First-principles data

Co4MoTi [F-43m] (uniaxial strain ∥ [111]: +1%) was studied in LDA, where its average DOS within approximately ±0.2 eV of the Fermi level equals 1.751 states/eV per atom.
Pd3Pt3GeSi2 [P-62m] (+1.2% biaxial strain parallel to (0001)) was studied in GGA-PBEsol, where its average DOS within approximately ±0.2 eV of the Fermi level equals 0.185 states/eV per atom.
Within LAK, GaBNSb [R3m] (at 3 GPa) is found to have an average DOS within approximately ±0.2 eV of the Fermi level of 0.091 states/eV per atom.
Cr2LaB6 [Immm] (lattice parameters set to ThCr2B6 values) was studied in MS2, where its average DOS within approximately ±0.2 eV of the Fermi level equals 0.435 states/eV per atom.